Calculated properties

formula, symmetry, functional, result
HfSi5C6, P3m1, GGA-PBEsol, "D_calc 4.845 g/cc; avg. NN distance r_NN 1.911 Å; lattice parameter a 3.140 Å; unit-cell parameter c 15.70 Å; ⟨d_NN⟩ (Hf site, 4-fold coordination) 2.099 Å"
Hg2Pb2S3Se, #156, GGA-PBEsol, "D_calc 6.744 g/cc; avg. NN distance r_NN 2.663 Å; lattice parameter a 4.266 Å; unit-cell parameter c 15.47 Å; ⟨d_NN⟩ (Hg site, 4-fold coordination) 2.599 Å"
TiNb5N6, P-6m2, GGA-PBEsol, "D_calc 8.085 g/cc; avg. NN distance r_NN 2.171 Å; lattice parameter a 2.947 Å; unit-cell parameter c 16.28 Å; ⟨d_NN⟩ (Ti site, 6-fold coordination) 2.145 Å"
HfRhSi, #189, r²SCAN, "D_calc 11.01 g/cc; avg. NN distance r_NN 2.562 Å; lattice parameter a 6.444 Å; unit-cell parameter c 3.896 Å; ⟨d_NN⟩ (Si site, 9-fold coordination) 2.630 Å"